Calculated properties

r2SCAN+rVV10 predicts that the neutral cobalt self-interstitial (Co_i) in HfCoAl2 in P4/mmm (supercell of 32 atoms) (remark: doubtful) has a net spin magnetisation per cell of 6.755 Bohr magnetons.

r2SCAN+rVV10 gives iron incorporated on the rhodium sublattice (Fe_Rh) in K4RhO5 in I4 (site fraction 1/4) a net spin magnetisation per cell of 13 Bohr magnetons and a maximum local spin moment of 2.206 Bohr magnetons.

PBEsol predicts that a neutral Sn vacancy (6-fold site) in MgZnSnO4 in Cm (28-atom cell) has a net spin magnetisation per cell of 4 Bohr magnetons and a maximum local spin moment of 0.533 Bohr magnetons.

PBEsol gives neutral hydrogen at an interstitial site (H_i) in CaF2 in Pnma (supercell of 24 atoms) a net spin magnetisation per cell of 1 Bohr magnetons and a maximum local spin moment of 0.547 Bohr magnetons.

N12-SX gives a neutral antimony monovacancy (V_Sb) (site 5 of 7) in In2Al6AsSb7 in P3m1 (supercell of 48 atoms) (remark: doubtful) a net spin magnetisation per cell of 1 Bohr magnetons and a maximum local spin moment of 0.073 Bohr magnetons.

r2SCAN+D3(BJ)-ATM predicts that germanium incorporated on the oxygen sublattice (Ge_O) (2-fold site) in palmierite-type Ba3Nb2O8 (site fraction 1/32) has a net spin magnetisation per cell of 2 Bohr magnetons and a maximum local spin moment of 0.622 Bohr magnetons.

LDA gives strontium incorporated on the sodium sublattice (Sr_Na) in NaBC in P6_3/mmc (12.5% Sr doping) (remark: doubtful) a net spin magnetisation per cell of 0.333 Bohr magnetons and a maximum local spin moment of 0.022 Bohr magnetons.

r2SCAN predicts that zinc incorporated on the gallium sublattice (Zn_Ga) in Na3GaF6 in R-3 (site fraction 1/4) has a net spin magnetisation per cell of 1 Bohr magnetons and a maximum local spin moment of 0.281 Bohr magnetons.